First-principles data

Task: estimate the r²SCAN result for the (001) surface plane of Zr6Pb2C3Bi4 in C2/m, #12 (remark: on (001), next to Bi and Pb).
Answer: r2SCAN E_act for surface dissociation of H2 (gas-phase initial state) 2.28 eV, r2SCAN transition-state energy for H2 dissociation 2.28 eV and DFT-r2SCAN energy of side-by-side H2 dissociation products 2.25 eV

Q: What does r²SCAN give for the (100) surface plane of ordered ZnSnSb1.5As0.5 in C2, #5 (remark: on (100), next to Sb and Sn)?
A: The r2SCAN E_act for surface dissociation of H2 (gas-phase initial state) is 0.89 eV, the DFT-r2SCAN energy of side-by-side H2 dissociation products is 0.62 eV and the r2SCAN transition-state energy for H2 dissociation is 0.89 eV.

Q: What does r²SCAN give for the (0001) surface of Ti2Nb4Cd4Al2C3 in R-3m (remark: on (0001), nearest to Cd)?
A: The r2SCAN E_act for surface dissociation of H2 (gas-phase initial state) is 1.46 eV and the r2SCAN transition-state energy for H2 dissociation is 1.46 eV.

Task: estimate the r²SCAN result for the (31-2) surface plane of Ni5Zn3GaAs in Cm, #8 (remark: on the second side of (31−2), nearest to Ni).
Answer: r2SCAN E_act for surface dissociation of H2 (gas-phase initial state) 0.07 eV

Task: estimate the r²SCAN result for the (0001) surface plane of Ti2Al4C5 in R-3m, #166 (remark: on (0001), next to Al and C).
Answer: r2SCAN E_act for surface dissociation of H2 (gas-phase initial state) 0.84 eV, DFT-r2SCAN energy of side-by-side H2 dissociation products 0.39 eV and r2SCAN transition-state energy for H2 dissociation 0.84 eV

Task: estimate the r²SCAN result for the (10-1) surface plane of Sc5ZrGe3Se3 in Cm, #8 (remark: on the first side of (10−1), next to Ge and Zr).
Answer: r2SCAN E_act for surface dissociation of H2 (gas-phase initial state) 0.21 eV, dissociation barrier of adsorbed H2 (r2SCAN) 0.51 eV, r2SCAN transition-state energy for H2 dissociation 0.21 eV and DFT-r2SCAN energy of side-by-side H2 dissociation products 0.20 eV

Task: estimate the r²SCAN result for the (110) surface of chalcopyrite AgGaS2 in I-42d (remark: on (110), next to Ga and S).
Answer: r2SCAN E_act for surface dissociation of H2 (gas-phase initial state) 1.08 eV, dissociation barrier of adsorbed H2 (r2SCAN) 1.13 eV, r2SCAN transition-state energy for H2 dissociation 1.08 eV and DFT-r2SCAN energy of side-by-side H2 dissociation products -0.15 eV

Task: estimate the r²SCAN result for the (110) surface plane of NbMnFe2Sn8 in P422, #89 (remark: on the first side of (110), nearest to Nb).
Answer: r2SCAN E_act for surface dissociation of H2 (gas-phase initial state) 0.04 eV